Simulation summary

product complex of the vapor-phase ligand redistribution NiHCl + AlH3 → NiH2 + AlH2Cl, S = 1; ωB97X-D3(BJ); distance between the Ni and Cl atoms whose bond is broken in the reaction 3.82 angstrom; Mayer bond index of the Ni-Cl bond that the reaction cleaves 0.02; distance between the Al and H atoms whose bond is broken in the reaction 1.74 angstrom; Mayer bond index of the Al-H bond that the reaction cleaves 0.51; r_Ni–H (bond formed during the reaction) 1.66 angstrom; Ni-H Mayer bond order (bond formed by the reaction) 0.46